[rev-vdW-DF2//r2SCAN+rVV10] methyl-functionalized amorphous SiO2 (model of SiOCH) with 2.8 Si-CH3/nm² and 1.4 OH/nm², reaction O-H* + Ru(chd)(CO)3 → O-Ru(CO)3(chd·H)* (Ru(chd)(CO)3 = tricarbonyl(1,3-cyclohexadiene)ruthenium) at a full inhibitor layer of acetic acid (bound by AcOH + OH* → C2H3O2* + H2O; 0.7 per nm²), 1.45 nm² cell (remark: not checked against measurements; one patch of a glass that a learned potential made; the slab may have a lower form): reaction energy with the products still adsorbed, referenced to the separated reactants = 1.93 eV
[r2SCAN+rVV10//rev-vdW-DF2] scission of surface-bound Si(CH3)3(OH) into surface-bound Si(CH3)3 and OH on Ru(0001) (remark: not checked against measurements): energy change of the surface reaction, each species adsorbed on its own = -0.13 eV
[r2SCAN+rVV10//rev-vdW-DF2] reaction MoHCp(CO)3* → MoH(CO)3* + (Cp)* on Mo(110) (remark: this method puts whole depositions too far uphill): energy change of the surface reaction, each species adsorbed on its own = -0.35 eV
[rev-vdW-DF2] surface reaction CH2CH(a) → C2H2(a) + H(a) on the Si termination of hexagonal MoSi2(10-11) (remark: not checked against measurements): energy change of the surface reaction, each species adsorbed on its own = -0.17 eV
[rev-vdW-DF2//r2SCAN+rVV10] a-HfO2 (6.7 OH/nm²), reaction O-H* + MoO2Cl2 → O-MoO2Cl* + HCl at a full inhibitor layer of ethanol (bound by EtOH + OH* → C2H5O* + H2O; 5.9 per nm²), 1.19 nm² cell (remark: not checked against measurements; a surface atom is drawn up, over an unknown barrier; one patch of a glass that a learned potential made; the separated products may be too high): ΔE_rxn (separated reactants → separated products) = 0.79 eV